Simulation summary

ε-triiron nitride by GGA-PBEsol => lowest ω_opt(Γ) (< 0 if imaginary) 137.6 cm-1
BaHf4O12Sr3 in P4/mmm by GGA-PBEsol => lowest ω_opt(Γ) (< 0 if imaginary) -49.89 cm-1, average high-frequency dielectric constant 4.546, isotropically averaged refractive index n(λ → ∞) 2.132, n_e − n_o 0.000
α-Ti in P63/mmc, +2.4% biaxial strain in the (10-10) plane by r²SCAN => lowest ω_opt(Γ) (< 0 if imaginary) 137.2 cm-1
CuNiO2 in C2/m, -0.5% biaxial strain in the (001) plane by PET-OMat-S (machine-learned potential) => lowest ω_opt(Γ) (< 0 if imaginary) 138.9 cm-1
Br2Cl4Cs2Sn in I4/mmm by GGA-PBEsol => lowest ω_opt(Γ) (< 0 if imaginary) 33.26 cm-1, average high-frequency dielectric constant 3.176, isotropically averaged refractive index n(λ → ∞) 1.782
CsI3Tl2 in P-3m1, fixed CsK2I3 cell by LDA => lowest ω_opt(Γ) (< 0 if imaginary) 36.90 cm-1
MgNb2Ni3 in P4/mmm, (001) biaxial strain, ε = -0.8% by r²SCAN => lowest ω_opt(Γ) (< 0 if imaginary) 97.99 cm-1
MAX-phase InNZr2, [0001] axis strained uniaxially by -0.75% by r²SCAN => lowest ω_opt(Γ) (< 0 if imaginary) 67.45 cm-1
Ga3Hf2Zr in Cmmm, (001) biaxial strain, ε = +2.25% by GGA-PBEsol => lowest ω_opt(Γ) (< 0 if imaginary) 98.30 cm-1
Zr2PdAl3 in R-3m, +3% uniaxial strain along [1-100], other dimensions held by EAM (force field) (remark: doubtful: it relaxed to a cell whose proportions differ from the given one's by over 8%) => lowest ω_opt(Γ) (< 0 if imaginary) 74.11 cm-1
TaNb2W2Mo in Cmmm by HSE06 => lowest ω_opt(Γ) (< 0 if imaginary) 63.16 cm-1
Au2SnZn in Fm-3m by vdW-DF-cx => lowest ω_opt(Γ) (< 0 if imaginary) 75.74 cm-1